First-principles data

Q: What does HSE06-D3(BJ)//r2SCAN+rVV10 give for the reaction Si-H* + SiMe3(NHSiMe3) → Si-SiMe3* + SiMe3(NH2) (ligand exchange on a hydrogen-ended surface) on hydrogen-passivated Si(100)-2×1 surface with one H bonded to each dimer Si atom (1.18 nm² cell) (remark: its k-points omit Γ, so the gap may be too wide)?
A: The lowest unoccupied level of the slab (after the step, with any gaseous product gone, relative to vacuum) is -3.09 eV.

Q: What does HSE06-D3(BJ)//r2SCAN+rVV10 give for the etch step (*Ge)(*GeH)2GeH + H2O(g) + H2O(g) → (*Ge)(*GeH)GeH(OH) + *GeH2 + H2O(g) (H2O breaking the Ge-Ge chain bond, with a second H2O as the proton's relay) on H-terminated Ge(110) (one H per surface Ge atom) (1.36 nm² cell) (remark: its k-points omit Γ, so the gap may be too wide)?
A: The lowest unoccupied level of the slab (after the step, with any gaseous product gone, relative to vacuum) is -2.90 eV.

Task: estimate the HSE06-D3(BJ)//r2SCAN+rVV10 result for the etch step (*O)SiF3 + COF2(g) → *OCOF + SiF4(g) (COF2 breaking the last Si-O back bond; once the site has reacted with 2 HF) on SiO2 (amorphous, OH surface density 4.1/nm²) (at the Si that starts bonded to F at 1.56, F at 1.57, F at 1.57 and O at 1.60 Å, whose 1.60 Å bond breaks, 1.45 nm² cell) (remark: one patch of a glass that a learned potential made; one site of one small amorphous model; the surface is metastable, as it has a lower form).
Answer: lowest unoccupied level of the slab (after the step, with any gaseous product gone, relative to vacuum) -1.52 eV